Computed values

Compound	Symmetry	Method	Remark	Formation energy [eV atom⁻¹]
S2 Se2 W1 Zr1	P3m1, No. 156	mBEEF	doubtful: it includes the strain energy of another functional's geometry	-0.89
C2 Zr3	R-3m, No. 166	rev-vdW-DF2	doubtful: it includes the strain energy of another functional's geometry	-0.83
Ti3MoSi2Ge2	Pmm2	r2SCAN	-	-0.35
Rh1 W1	P4/mmm, No. 123	LDA	-	-0.19
Ag1 Al1 Zr2	P4/mmm, No. 123	r2SCAN	-	-0.29
Hf1 O6 Si1 Zn2	R3, No. 146	LDA	doubtful: it includes the strain energy of another functional's geometry	-2.75
B2 Ba2 Ca1 Se4 Te2	P-1, No. 2	r2SCAN	-	-1.22
Al1 Ga3 P2 Sb2	P3m1, No. 156	PBEsol+D3(BJ)	doubtful: it includes the strain energy of another functional's geometry	-0.16
Ca1 Cu2 Ga4 Y1	Amm2, No. 38	PBEsol	-	-0.49
RuCu2Al3	P-3m1	HSE06	-	-0.47
Be2 Ge1 P3 Sb1 Si1	P1, No. 1	SCAN+rVV10	-	-0.24
ScCu3In2O6	P-3m1	PBEsol	-	-1.57